Compound, Symmetry, Theory, Density [g/cm³], Energy above competing phases [meV/atom], Cohesive energy [eV/atom], States at Fermi level [per eV per atom]
Rh-Pt compound Rh5Pt2, I4/mmm, r²SCAN, 15.14, 14, 5.52, 1.39